Calculated properties

With LDA+U, we obtain for CrMoO6 in Pm, #6 a volume per atom of 11.3 Å³/atom.

With rev-vdW-DF2, we obtain for Ge4SSe3 in Pm, #6 ((001) biaxial strain, ε = +1%) an electron band mass of 0.25 m₀.